## FeB-type zirconium monogermanide
phonons alone in r2SCAN, at 300 K results
electronic mean free path ℓ at room temperature: 17.6 nm
phonon contribution to the electrical resistivity at room temperature: 26.78 μΩ·cm
experiment: resistivity = 61.8 μΩ cm (298 K)

## tetragonal CoNiSi₄ [P4/mmm]
phonons alone in r2SCAN, at 300 K results
electronic mean free path ℓ at room temperature: 23.7 nm
ρ_ph(300 K) from r2SCAN with any SOC correction: 6.35 μΩ·cm

## tetragonal La₄Zn₂O [I4/mmm]
phonons alone in r2SCAN, at 300 K results
electronic mean free path ℓ at room temperature: 6.8 nm
ρ_ph(300 K) from r2SCAN with any SOC correction: 52.69 μΩ·cm

## cubic Co₄Si₇P [P4̄3m]
phonons alone in PBEsol, at 300 K results
electronic mean free path ℓ at room temperature: 12.4 nm

## rhombohedral CsKCl [R3m]
phonons alone in PBEsol, at 300 K results
electronic mean free path ℓ at room temperature: 23.3 nm

## orthorhombic In₃GeO₆ [Cmc2₁]
phonons alone in PBEsol, at 300 K results
electronic mean free path ℓ at room temperature: 14.9 nm

## PtTe [R-3m]
phonons alone in PBEsol, at 300 K results
electronic mean free path ℓ at room temperature: 9.3 nm

## TaNbMo2C2N2 [Pmm2]
phonons alone in r2SCAN, at 300 K results
electronic mean free path ℓ at room temperature: 18.8 nm

## C14 Laves phase ScTc2 [P63/mmc]
phonons alone in PBEsol, at 300 K results
electronic mean free path ℓ at room temperature: 1.9 nm

## tetragonal Mg₄PdCu [I422]
phonons alone in PBEsol, at 300 K results
electronic mean free path ℓ at room temperature: 18.4 nm

## trigonal Sc₂Mg₁₂N₃ [P3̄m1]
phonons alone in PBEsol, at 300 K results
electronic mean free path ℓ at room temperature: 14.6 nm

## B1 zirconium nitride
phonons alone in PBEsol, at 300 K results
electronic mean free path ℓ at room temperature: 6.2 nm